First-principles data

| crystal | symmetry | system | functional | remark | result | experiment |
|---|---|---|---|---|---|---|
| lithium metatantalate (LiTaO<sub>3</sub>) | C2/c, #15 | -1% equibiaxial strain in (100) | PBE0@PBE | - | calculated smallest direct gap 6.776 eV | unstrained LiTaO3 (R3c): smallest direct gap 4.9 eV (298 K) |
| InGa<sub>2</sub>AlAs<sub>4</sub> | P-4m2, #115 | [100] axis strained uniaxially by -3.6% | DFT (r2SCAN) | without LO-TO splitting | top optical phonon 385 cm⁻¹ | - |
| ordered Si<sub>0.25</sub>Ge<sub>0.75</sub>O<sub>2</sub> | Cmmm, #65 | - | DFT (PBE) | - | volume 9.2 Å³ per atom | - |
| Ba<sub>2</sub>HfZrO<sub>6</sub> | Fm-3m, #225 | +0.5% equibiaxial strain in (001) | DFT (PBEsol) | doubtful | hole mass (harmonic mean over directions) 1.169 m_e | - |
| CsRbAu<sub>2</sub>O<sub>4</sub> | Amm2, #38 | - | MACE-MPA-0+D3(BJ) (machine-learned potential) | doubtful: it relaxed to a cell whose proportions differ from the given one's by over 8%; without LO-TO splitting | top optical phonon 580 cm⁻¹ | - |
| cadmium tin nitride (CdSnN<sub>2</sub>) | P3m1, #156 | - | SevenNet-l3i5 (machine-learned potential) | - | energy of formation 0.34 eV per atom | - |
| GeBi2Sb2Te7 | P3m1 | -1.6% biaxial strain in the (0001) plane | rev-vdW-DF2 | doubtful | mean electron mass 0.11 electron masses | - |
| Mn<sub>5</sub>MoO<sub>8</sub> | C2, #5 | - | PBE+U | - | volume 12.6 Å³ per atom | - |
| c-boron nitride | - | -2.4% (001) biaxial strain, out-of-plane dimension fixed | MACE-MPA-0+D3(BJ) (machine-learned potential) | - | energy relative to the unstrained cell 16.18 meV/atom; mean in-plane stress, positive in tension -18.85 GPa | - |
| rhombohedral trinickel disulphide | - | - | DFT (PBE) | - | resistivity times mean free path, ρλ (along c) 18.51 10⁻¹⁶ Ω m² | - |
| Sc<sub>2</sub>GaAlO<sub>6</sub> | P-6m2, #187 | - | DFT (r2SCAN) | - | mean electron mass 0.58 electron masses | - |
| HfSSe | P3m1, #156 | - | PBE+D3(BJ) | - | volume 22.9 Å³ per atom | - |
| Hf2RuNi | Immm | - | DFT (PBEsol) | - | density of states within about 0.4 eV of the Fermi level 0.772 states/eV per atom | - |
| Na<sub>2</sub>AuP | Cmcm, #63 | - | DFT (PBE) | - | energy of formation -0.49 eV per atom | - |
| TaGeSi | Fdd2, #43 | - | MACE-MPA-0 (machine-learned potential) | - | volume 15.3 Å³ per atom | - |
| InAuSb<sub>2</sub> | P-4m2, #115 | - | DFT (PBEsol) | - | lowest optical phonon at the zone centre (negative if imaginary) 34.24 cm⁻¹ | - |
| ordered CdS<sub>0.8</sub>Se<sub>0.2</sub> | Cm, #8 | - | PET-OMat-S (machine-learned potential) | - | shear modulus (Hill average) 17.13 GPa; Young's modulus (Hill average) 46.22 GPa; Poisson's ratio (Hill average) 0.349; longitudinal speed of sound in a polycrystal 3.943 km/s; transverse speed of sound in a polycrystal 1.898 km/s; elastic Debye temperature 212.1 K | - |
| La<sub>2</sub>FeAlO<sub>6</sub> | P4/mmm, #123 | - | DFT (PBE) | doubtful | largest spin moment on one atom 2.255 μB | - |
| ScZrVMn | Pmmm | +2.25% shear strain between [100] and [010] | DFT (PBE) | not the ground state | density of states within about 0.2 eV of the Fermi level 1.264 states/eV per atom; mean Fermi velocity 2.275 10⁵ m/s; spin polarisation near the Fermi level -52.20 %; largest spin moment on one atom 2.706 μB; energy relative to the unstrained cell 1.058 meV/atom; shear stress 0.889 GPa | - |
| ordered InP<sub>0.6</sub>As<sub>0.4</sub> | R3m, #160 | +2.4% equibiaxial strain in (0001) | PET-OMat-S (machine-learned potential) | - | volume 28.7 Å³ per atom | - |
| AlBAs<sub>2</sub> | P-4m2, #115 | - | DFT (r2SCAN) | - | volume 18.1 Å³ per atom | - |
| In<sub>2</sub>Ga<sub>2</sub>SeTe<sub>3</sub> | Fmm2, #42 | -1.2% equibiaxial strain in (001) | PET-OMAD-S (machine-learned potential) | - | energy relative to the unstrained cell 1.668 meV/atom; mean in-plane stress, positive in tension -0.826 GPa | - |
| HfPt2CoSi4 | Pm | - | LAK | - | volume 15.5 Å³ per atom | - |
| Fe<sub>2</sub>CoPd | P4/mmm, #123 | -4.5% (001) biaxial strain, out-of-plane dimension fixed | DFT (PBE) | - | mean distance to the nearest neighbour 2.454 Å; shortest distance from Co to its first shell of neighbours 2.398 Å; longest distance from Co to its first shell of neighbours 2.624 Å | - |
| MgRuP<sub>2</sub> | R3m, #160 | - | PET-MAD-S 1.6 (machine-learned potential) | - | elastic constant C11 114.8 GPa; elastic constant C12 106.5 GPa; elastic constant C13 53.86 GPa; elastic constant C33 153.4 GPa; elastic constant C44 1.89 GPa | - |
| Y<sub>3</sub>InN<sub>4</sub> | R-3m, #166 | - | DFT (r2SCAN) | - | shear modulus (Hill average) 104.1 GPa; Young's modulus (Hill average) 259.8 GPa; elastic constant C11 332.7 GPa; elastic constant C12 101.8 GPa; elastic constant C13 87.35 GPa | - |
| Cr<sub>2</sub>Ag<sub>10</sub>Al<sub>3</sub> | Immm, #71 | - | DFT (PBE) | - | lattice constant a 4.036 Å; lattice constant b 8.695 Å; lattice constant c 14.54 Å | - |
| Ge<sub>5</sub>Si<sub>9</sub> | R3m, #160 | - | MACE-MPA-0 (machine-learned potential) | - | lowest optical phonon at the zone centre (negative if imaginary) 44.96 cm⁻¹ | - |
| ordered Sn<sub>0.25</sub>Si<sub>0.75</sub> | Imm2, #44 | - | MS2 | - | calculated band gap 0.58 eV | - |
| HfTiSiGe | Pm, #6 | - | SevenNet-0 (machine-learned potential) | without LO-TO splitting | top optical phonon 339 cm⁻¹ | - |
| Ga2InAl2N5 | R3m | - | DFT (PBE) | - | calculated smallest direct gap 2.538 eV | - |
| rock-salt cobaltous oxide | - | - | vdW-DF-cx | not the ground state | calculated band gap 0.00 eV | - |